Computed values

potassium(111) on top of sodium arsenide (0001) was studied in r²SCAN+rVV10, where its shortest distance across the interface equals 3.46 Å and its potential step due to the interface dipole equals 0.432 eV.
Within r²SCAN+rVV10, yttrium monoselenide (100) on top of sodium bismuthate (0001) is found to have a shortest distance across the interface of 2.05 Å and a potential step due to the interface dipole of -0.693 eV.
Within r²SCAN+rVV10, PtAl(110) on top of indium arsenide (110) is found to have a shortest distance across the interface of 2.49 Å and a potential step due to the interface dipole of 0.413 eV.
R-3m Ca2PI(10-11) on C2/c CaAl4O7(11-1) was studied in r²SCAN+rVV10, where its shortest distance across the interface equals 2.26 Å.
boron phosphide (100) on top of rubidium hexachloroplatinate (100) was studied in r²SCAN+rVV10, where its shortest distance across the interface equals 2.97 Å.
Within r²SCAN+rVV10, lithium(111) on top of rhombohedral gallium oxide (0001) is found to have a shortest distance across the interface of 1.93 Å and a potential step due to the interface dipole of -0.712 eV.
Within r²SCAN+rVV10, gold(100) on top of KNdTe2(10-11), lattice match 2 is found to have a shortest distance across the interface of 2.74 Å and a potential step due to the interface dipole of 1.52 eV.
gold(110) on top of NaInSe2(01-12), lattice match 3 was studied in r²SCAN+rVV10, where its shortest distance across the interface equals 2.61 Å and its potential step due to the interface dipole equals -0.0338 eV.
Within r²SCAN+rVV10, iron(110) on top of CsS(011) is found to have a shortest distance across the interface of 2.22 Å and a potential step due to the interface dipole of 1.76 eV.
Within r²SCAN+rVV10, calcium(110) on top of CaNb2O4(010), lattice match 2 is found to have a shortest distance across the interface of 2.23 Å and a potential step due to the interface dipole of 1.42 eV.
iron(II,III) oxide (100) on top of orthorhombic barium titanate (100) was studied in r²SCAN+rVV10, where its shortest distance across the interface equals 1.91 Å and its potential step due to the interface dipole equals -0.891 eV.
C2/m Ga2O3(100) on Ima2 Sr2In2O5(100) was studied in r²SCAN+rVV10, where its shortest distance across the interface equals 1.88 Å.
silicon ditelluride (01-11) on top of LaCuO2(01-12) was studied in r²SCAN+rVV10, where its shortest distance across the interface equals 1.67 Å and its potential step due to the interface dipole equals 0.722 eV.
Within r²SCAN+rVV10, Fm-3m Ag(111) on I-42d ZnSnSb2(110), fit 3 is found to have a shortest distance across the interface of 2.62 Å and a potential step due to the interface dipole of 0.102 eV.
palladium monogermanide (111) on top of silver aluminum selenide (110) was studied in r²SCAN+rVV10, where its shortest distance across the interface equals 2.57 Å and its potential step due to the interface dipole equals -0.492 eV.
protactinium nitride (111) on top of strontium sulfide (100) was studied in r²SCAN+rVV10, where its shortest distance across the interface equals 2.99 Å and its potential step due to the interface dipole equals 1.49 eV.
Within r²SCAN+rVV10, Pm-3m YB6(110) on I-43d Bi4Si3O12(110) is found to have a shortest distance across the interface of 1.54 Å and a potential step due to the interface dipole of -0.853 eV.
diplatinum silicide (100) on top of Sr2In2O5(100) was studied in r²SCAN+rVV10, where its shortest distance across the interface equals 1.62 Å.
Within r²SCAN+rVV10, nickel antimonide (10-11) on top of Mg3Nb6O11(10-10), lattice match 2 is found to have a shortest distance across the interface of 1.88 Å and a potential step due to the interface dipole of 0.415 eV.
Within r²SCAN+rVV10, δ-NbN(100) on top of Ag2BaSnS4(001) is found to have a shortest distance across the interface of 2.53 Å and a potential step due to the interface dipole of -0.871 eV.
ruthenium aluminide (110) on top of silicon triboride (100), lattice match 2 was studied in r²SCAN+rVV10, where its shortest distance across the interface equals 2.16 Å and its potential step due to the interface dipole equals -0.209 eV.
Within r²SCAN+rVV10, YPt2(100) on top of AlInN2(010) [wurtzite (10-10)] is found to have a shortest distance across the interface of 2.13 Å and a potential step due to the interface dipole of -1.30 eV.
Within r²SCAN+rVV10, Fm-3m TiN(100) on Fm-3m Li2Se(111) is found to have a shortest distance across the interface of 2.09 Å and a potential step due to the interface dipole of 0.362 eV.
V8N(110) on top of palladium diselenide (001) was studied in r²SCAN+rVV10, where its shortest distance across the interface equals 2.40 Å and its potential step due to the interface dipole equals -0.703 eV.
Within r²SCAN+rVV10, HfRu(110) on top of RbO(011) is found to have a shortest distance across the interface of 1.96 Å and a potential step due to the interface dipole of 4.00 eV.
Within r²SCAN+rVV10, LuPd(100) on top of iron disulfide (100) is found to have a shortest distance across the interface of 2.46 Å and a potential step due to the interface dipole of -1.08 eV.
silver(100) on top of potassium hydride (100), lattice match 2 was studied in r²SCAN+rVV10, where its shortest distance across the interface equals 1.94 Å and its potential step due to the interface dipole equals 3.35 eV.
Within r²SCAN+rVV10, diiridium phosphide (100) on top of Sr3Ti2O7(001) is found to have a shortest distance across the interface of 1.63 Å and a potential step due to the interface dipole of 3.52 eV.
SrSn(010) on top of indium antimonide (110) was studied in r²SCAN+rVV10, where its shortest distance across the interface equals 3.09 Å and its potential step due to the interface dipole equals -2.25 eV.
Within r²SCAN+rVV10, Zr2InN(0001) on top of barium orthoplumbate (001) is found to have a shortest distance across the interface of 1.92 Å and a potential step due to the interface dipole of 2.30 eV.
Pd3Te2(010) on top of CdZnTe2(001) [zincblende (100)] was studied in r²SCAN+rVV10, where its shortest distance across the interface equals 2.54 Å and its potential step due to the interface dipole equals 0.168 eV.
Pnma Co2Si(100) on P63mc CdSe(11-20) was studied in r²SCAN+rVV10, where its shortest distance across the interface equals 2.33 Å and its potential step due to the interface dipole equals -0.479 eV.